* H-capped Si(111) (one H per first-layer Si) functionalized with 5.2 Br per nm² by displacement of H, recoil ejection of SiBr from the surface, 16.42 eV center-of-mass recoil of SiBr along the outward normal, with its Si atom 2.23 Å below the highest atom and 3 Si-Si bonds to the substrate, cell area 1.15 nm², T = 0 K, one trajectory: r²SCAN molecular dynamics attractive force drawing SiBr back to the surface after 9.63 fs 3.19 eV/Å, attractive force drawing SiBr back to the surface after 19.78 fs 4.51 eV/Å, attractive force drawing SiBr back to the surface after 30.3 fs 4.01 eV/Å, attractive force drawing SiBr back to the surface after 41.35 fs 2.55 eV/Å, attractive force drawing SiBr back to the surface after 54.94 fs 2.04 eV/Å, attractive force drawing SiBr back to the surface after 67.28 fs 2.03 eV/Å